AgHgGaSe3 (C222_1) by r2SCAN => net moment 0.00 μB per atom
VTcCl6 (P312) by r2SCAN+U => net moment 0.00 μB per atom
Mg2V2O7 (P-31m) by r2SCAN => net moment 0.00 μB per atom
PtSeCl (C2/m) by r2SCAN+rVV10 => net moment 0.00 μB per atom
K3NpF8 (I4/mmm) by r2SCAN (remark: the magnetic order is undecided) => net moment 0.17 μB per atom
NaPbBiTe3 (Cm) by r2SCAN => net moment 0.00 μB per atom
KRh2Ge2 (I4/mmm) by r2SCAN => net moment 0.00 μB per atom
Ra2HgWO6 (R-3) by r2SCANh => net moment 0.00 μB per atom
TbMg3 (Fm-3m) by PBE (remark: 4f moments left out) => net moment 0.00 μB per atom
TlTaCl6 (P312) by PBE => net moment 0.00 μB per atom
Li4Ba (I4/mmm) by PBE => net moment 0.00 μB per atom
Cs2NaAgCl6 (Fm-3m) by r2SCAN+rVV10 => net moment 0.00 μB per atom
NiMnFe2O6 (R3) by r2SCAN+U => net moment 0.10 μB per atom
MgRu2Sb (I4/mmm) by r2SCAN => net moment 0.00 μB per atom
CoFe2SnO6 (R3) by r2SCAN+U => net moment 0.30 μB per atom
Lu2Mn3Ni14 (R-3m) by r2SCAN => net moment 0.92 μB per atom